Computed values

crystal  case  functional  calculated maximum bandgap in the neighbourhood of the Fermi energy [eV]  calculated gap between the highest occupied and lowest unoccupied levels [eV]
Ca2MnI6  Br substituting for I in a sheet, 1 in 24  vdW-DF-C09  1.938  1.938